Simulation summary

harmonic transition-state theory on rev-vdW-DF2 predicts that the reaction WH2(Cp)* → WH2* + (Cp)* on W(110) (remark: this method missed its lab check on barriers; DFT didn't follow the whole path) has a log10(k_f/s⁻¹) at 200 °C of -2.2, a log10(k_f/s⁻¹) at 300 °C of 0.2, a log10(k_f/s⁻¹) at 400 °C of 1.8 and a log10 of the reverse rate coefficient in s⁻¹ per surface site at 300 °C, for unit coverages of the reacting species of 0.4.
ωB97M-V without VV10//ωB97X-D3(BJ) gives gaseous Rh(hfac)(C2H4)2 (name: bis(ethylene)(hexafluoroacetylacetonato)rhodium) a μ of 2.58 D.
r2SCAN predicts that the F atom at the [1-100]-axis symmetric tilt grain boundary on the (11-21) plane of hcp Ru (areal solute density 1/0.84 nm⁻²) (remark: not checked against measurements; the host has moments that may be an artifact) has a FS segregation energy with the solute in its most stable site on either fracture surface, substitutional site in bulk Ru as zero (negative = bound) of -5.65 eV.
PBE0-D3(BJ) gives the gas-phase reaction HfF4 + H2S → HfF3(SH) + HF an imaginary frequency of the transition state (absolute value) of 440 cm^-1, a r‡(S···H), breaking of 1.649 Å, a r‡(Hf···F), breaking of 2.169 Å, a transition-state F-H bond length (bond being formed) of 1.141 Å and a transition-state Hf-S bond length (bond being formed) of 2.643 Å.
BEEF-vdW on rescaled rev-vdW-DF2 geometries predicts that P substituting for one Al atom in the top layer of Al/Ir-terminated IrAl(110) (remark: the same calculation in rev-vdW-DF2 missed its lab check on pure metals) has a P-on-Al defect formation energy E_f (chemical potentials: gas-phase PH3 − 3/2 H2 for P, elemental solid for Al) of 0.87 eV and an E_segr from a like site at 4.4 Å depth to this site (negative if exothermic) of -1.75 eV.
r2SCAN+rVV10 predicts that a single SnS2 sheet on a polar monolayer Ga2S3 substrate of the α-In2Se3 structure type (1×1 on 1×1 cells, the polar layer strained to fit) (remark: not checked against measurements) has a biaxial strain of the α-In2Se3-type Ga2S3 layer of 1.74 %, a magnitude of the electrostatic potential step across a lone α-In2Se3-type Ga2S3 layer on this lattice of 1.543 V and a SnS2 layer strain (biaxial) of 0.00 %.
PBEsol gives a substitutional S dopant in Ir (remark: this method missed its lab check) a minimum principal component of the elastic dipole tensor (positive = expansive) of 3.5 eV, a second-largest principal component of the elastic dipole tensor (positive if the defect expands the lattice) of 3.5 eV and a largest eigenvalue of the defect force-dipole tensor (positive when the defect expands the lattice) of 5.4 eV.
r2SCAN+rVV10//rev-vdW-DF2 predicts that atomic Cl adsorbed on Sc/Si-terminated ScSi(010) (axes c < a < b) (remark: the same calculation in rev-vdW-DF2 missed its lab check; the program warned about an electronic state) has a binding energy to the surface (negative if bound) of -4.96 eV and a formation energy ΔE_f with respect to gaseous HCl and H2 of -2.69 eV.
rev-vdW-DF2 predicts that SiI2N(C(CH3)(NCH3))(CH3) adsorbed on Si-terminated NiSi2(111) has a longest Si-I bond length in the adsorbate of 2.77 Å.
r2SCAN gives an O atom (bonded to 1 In and 3 Zn; 3.28 Å from the defect) at an O vacancy holding one H (charge +1; as H on metal; the missing O was bonded to 2 Ga and 1 Zn; nearest metals Ga at 1.8 Å, Zn at 2.3 Å, Ga at 2.3 Å, Zn at 3.1 Å and Ga at 3.1 Å) in amorphous oxide with a metal composition of In:Ga:Zn = 1:3:6 (remark: such values missed their lab check; a learned potential made the glass) a C_Q(¹⁷O) of 1.94 MHz and an EFG asymmetry parameter η of 0.58.
PBEsol + Boltzmann transport with a constant mean free path predicts that Ta3Sb [No. 223] (crystal structure from r2SCAN) (remark: the same calculation in r2SCAN missed its lab check) has a low-field Hall coefficient R_0 at T = 295 K of 4.37 ×10⁻¹⁰ m³/C.
r2SCAN gives 4H-SiC:Al (P63mc, [Al] = 1.3×10²¹ cm⁻³, 2.78% of C sites) (periodically repeated neutral dopants, k site coordinated by 4 Si, r2SCAN lattice constants of the pristine host, site symmetry 3m, no SOC) (remark: not checked against measurements; another form is close in energy, and other methods may prefer it) a theoretical mean energy of the second-lowest minority-spin impurity band in the gap (above the valence band edge) of 1.34 eV, a theoretical bottom of the second-lowest minority-spin impurity band in the gap (above the valence band edge) of 1.03 eV, a theoretical top of the second-lowest minority-spin impurity band in the gap (above the valence band edge) of 1.96 eV, a filling of the second-lowest minority-spin impurity band in the gap of 81 %, a share on Al of the second-lowest minority-spin impurity band in the gap of 21 % and a projection of the second-lowest minority-spin in-gap impurity band onto the atoms adjacent to Al of 31 %.
HISS predicts that F_O in amorphous In-Ga-Zn-O (In:Ga:Zn = 1:3:2) (½F2 and ½O2 reservoirs, electron chemical potential at the CBM, O site with Ga/Zn/In bonds of 1.84/1.88/2.22 Å in the defect-free cell) (remark: a learned potential made the glass; not checked against measurements; one site in one model) has a formation energy at charge +1 of 0.01 eV and a formation energy at charge -1 of 0.39 eV.
r2SCAN gives a freestanding [100]-oriented nanowire, 1.52 nm in diameter, of Nb [No. 229] (33-atom repeat unit) (remark: magnetic here, unlike the bulk, perhaps spuriously; functionals differ widely on its moments; its moments gain little, and may vanish with more k-points) a maximum atomic magnetic moment of 0.26 Bohr magnetons, a lowest signed atom-resolved magnetic moment (positive along the largest moment) of -0.03 Bohr magnetons and a summed site magnetic moments Σm_i per 33-atom cell of 0.68 Bohr magnetons.
r2SCAN+rVV10 on rescaled rev-vdW-DF2 geometries predicts that Al-terminated RuAl(100) with one Al atom in the surface plane replaced by Ru (remark: the same calculation in rev-vdW-DF2 missed its lab check on pure metals; magnetic, but relaxed without spin; reference state: magnetic, but relaxed without spin) has an E_segr from a like site at 5.8 Å depth to this site (negative if exothermic) of 0.67 eV.
PBEsol on r2SCAN geometries gives an Pd atom dissolved interstitially in amorphous Ta4N5 (relaxed from the largest voids, site-averaged) (remark: not checked against measurements; a learned potential made the glass; the glass settled further at some sites) a formation energy with μ_Pd = E(bulk Pd) of 0.35 eV.
r2SCAN gives Mg/O co-substituted wurtzite GaN (4.17% of cation sites Mg, 4.17% of anion sites O) (single-domain, fully relaxed Ga46Mg2N46O2 supercell, one special quasi-random structure) (remark: the same calculation in r2SCAN+rVV10 missed its lab check) a piezoelectric charge constant d33 of 2.7 pm/V, a piezoelectric charge constant d31 of -1.4 pm/V, a piezoelectric charge constant d15 of -3.1 pm/V and a clamped-film piezoelectric coefficient d33,f along c of 2.03 pm/V.
ωB97M-V//ωB97X-D3(BJ) gives the gas-phase dissociation SnH2(NMe2)⁺ → SnH(NMe2) + H⁺ (remark: not checked against measurements) a dissociation energy at 0 K of 8.30 eV.
HSE06 gives Ti on In's site near the interface of amorphous Al2O3 on amorphous In3GaZn2O8 (2.3 Å into the amorphous In3GaZn2O8 from interface 1) (remark: one site in one model; shallow levels aren't counted) an only stable charge state within the gap of amorphous In3GaZn2O8 of 1 e.
PBEsol gives AlN (wurtzite), Mg content 8.33% and Ta content 4.17% of cation sites (zero pressure, one Al42Mg4Ta2N48 SQS) (remark: the same calculation in HSE06 missed its lab check) a theoretical band gap (counting any defect levels) of 2.91 eV.
r2SCAN on r2SCAN+rVV10 geometries predicts that the reaction Si-CH3 + H2O → Si-OH + CH4 of one molecule with one Si-CH3 bond in methylated silica glass (SiCOH) with three Si atoms per methyl group (simulation cell Si30C10O55H30) (minimum from a search over such bonds) (remark: barely checked against measurements; the glass is a bond-switching model; probably about 0.2 eV too low, to judge by coupled cluster on molecules) has a transition state energy E_TS (referenced to the free gas and pristine glass) of 1.60 eV.
DD-r2SCAN predicts that a substitutional Te dopant in Si (ground-state structure at each charge state q) has an isotropic elastic dipole in charge state 0 (positive for lattice expansion) of 6.7 eV.
harmonic transition-state theory on r2SCAN+rVV10//rev-vdW-DF2 predicts that the reaction W((CH3)3CN)2(N(CH3)2)2* → W((CH3)3CN)(N(CH3)2)2* + (CH3)3CN* on Si-terminated tetragonal WSi2(112) (remark: the same calculation in rev-vdW-DF2 missed its lab check on barriers) has a log10(k_f/s⁻¹) at 200 °C of -5.8, a log10(k_f/s⁻¹) at 300 °C of -2.7, a log10(k_f/s⁻¹) at 400 °C of -0.6, a log10 of the reverse rate coefficient in s⁻¹ per surface site at 300 °C, for unit coverages of the reacting species of -17.3 and a log10 of the reactive sticking probability at 300 °C of 0.0.
optB88-vdW//r2SCAN+rVV10 gives the reaction [C5H7O2]* + Hf(OtBu)4 → OtBu* + [C5H7O2]Hf(OtBu)3 (Hf(OtBu)4 = tetrakis(tert-butoxo)hafnium) at a full inhibitor layer of acetylacetone (enol) (bound by Hacac + NH2* → C5H7O2* + NH3; 3.4 per nm²), less one molecule per cell, on amorphous Si3N4 film surface with NH2 and NH site densities of 4.3 and 4.3 nm⁻², respectively (1.16 nm² supercell) (remark: not checked against measurements; crowded by its periodic images; from a constrained structure, not a true saddle; its edge-sharing tetrahedra may be unusually reactive; one patch of a glass that a learned potential made; the slab has a lower form) a ΔE‡ (from the adsorbed state) of 4.79 eV.
HSE06 on r2SCAN geometries predicts that an O atom (bonded to 4 In; to 3 In without the defect; 2.90 Å from the defect) at interstitial H (charge +1; as a hydroxyl; nearest metals In at 2.5 Å, In at 2.6 Å, In at 2.8 Å, In at 2.9 Å and In at 2.9 Å) in amorphous oxide with a metal composition of In:Ga:Zn = 10:1:1 (remark: such values missed their lab check; a learned potential made the glass; the structure isn't a minimum in HSE06; includes a lasting rearrangement of the glass) has a C_Q(¹⁷O) of -3.39 MHz.
LDA predicts that GaN (wurtzite), Mg content 8.33% and Si content 8.33% of cation sites ((0001) film, biaxial strain ε = -2%, one Ga40Mg4Si4N48 quasirandom cell, no domain walls) (remark: the same calculation in r2SCAN+rVV10 missed its lab check) has a d33,eff of a clamped film along the film normal of 1.44 pm/V.
PBEsol gives Pd4La3 [No. 148] (crystal structure from r2SCAN) a Sharvin conductance per unit area through the (0001) plane of 0.389 ×10¹⁵ S/m², a Sharvin conductance per unit area through the (10-10) plane of 0.245 ×10¹⁵ S/m², a Sharvin conductance per unit area through the (11-20) plane of 0.246 ×10¹⁵ S/m² and a Sharvin conductance per unit area through the (10-11) plane of 0.365 ×10¹⁵ S/m².
HSE06 predicts that a regular Hf-O bond near the interface of HfO2 on Si(001) (1.7 Å into the amorphous HfO2 from interface 1, the upper (001) face of Si against HfO2, total charge 0, reaction: among the atoms of Hf-O + H2, a step that breaks Si-O and H-H and forms Si-H, O-Hf and O-H) (remark: one path at one site in one model; a more direct path may be much lower; an end point may not be fully relaxed; more than one step, with one saddle converged; the path dips below its start; not checked against measurements) has a forward activation energy of 2.27 eV.
r2SCAN predicts that O vacancy near the amorphous SiO2/amorphous InGaZnO4 interface (0.7 Å into the amorphous InGaZnO4 from interface 2, total charge +2, reaction: H in the O vacancy + H on a nearby anion → the vacancy + H2) (remark: one path at one site in one model; may include a change elsewhere in the stack; only H's modes are counted, with one too many at the saddle; not checked against measurements) has a ΔE_ZPE‡ (forward, H) of -0.138 eV, a ZPE correction to the forward barrier (D) of -0.098 eV, a ZPE correction to the reverse activation energy (H) of -0.038 eV, a zero-point correction to the reverse barrier with deuterium of -0.027 eV, a change in reaction energy due to zero-point energy, for hydrogen of -0.100 eV and a reaction ZPE change, products minus reactants, with D of -0.071 eV.
r2SCAN gives an In atom (bonded to 6 O at 2.07 to 2.53 Å) in amorphous In-Ga oxide (In:Ga = 1:2) (defect-free, quenched sample 1) (remark: such values missed their lab check, which had only other elements; a learned potential made the glass) a ¹¹⁵In quadrupolar coupling constant C_Q of 244 MHz and an EFG asymmetry parameter η of 0.75.
r2SCAN gives an O atom (bonded to 2 Ga and 1 Zn; 3.68 Å from the defect) at an O vacancy (charge 0; the missing O was bonded to 2 In, 1 Ga and 1 Zn; nearest metals In at 1.8 Å, Zn at 1.9 Å, Ga at 2.2 Å, In at 2.7 Å and Zn at 3.2 Å) in amorphous InGaZnO4 (a-InGaZnO4) (remark: such values missed their lab check; a learned potential made the glass) a C_Q(¹⁷O) of 5.41 MHz and an EFG asymmetry parameter η of 0.15.
r2SCAN+rVV10 predicts that a free-standing (001) film of 12 cation layers cut from polar orthorhombic (Pca21) Hf0.5Zr0.5O2 (polar axis c, Hf and Zr in alternate planes, bare, faces named by its polarization as cut) (remark: not checked against measurements; the film left that phase as it relaxed, and what it became depends on the search) has a cation sublattice layer spacing L7–L8 (L1 at the positive face of the polarization P) of 2.648 Å, a cation sublattice layer spacing L8–L9 (L1 at the positive face of the polarization P) of 2.634 Å, a cation sublattice layer spacing L9–L10 (L1 at the positive face of the polarization P) of 2.642 Å, a cation sublattice layer spacing L10–L11 (L1 at the positive face of the polarization P) of 2.633 Å and a cation sublattice layer spacing L11–L12 (L1 at the positive face of the polarization P) of 2.658 Å.